According to r2SCAN with semicore states, an O atom (bonded to 2 Ga and 2 Zn at 1.82 to 2.09 Å) in reduced-density amorphous InGaZnO4 (ρ = 5.53 g cm⁻³) (defect-free quenched configuration #3) (remark: such values missed their lab check; a learned potential made the glass; the sign means little, as η is near 1) has a C_Q(¹⁷O) of -2.71 MHz.